Calculated properties

Task: estimate the HSE06 result for IrCo$_2$Al$_3$ (P4/mmm).
Answer: net spin moment 0.21 μB per atom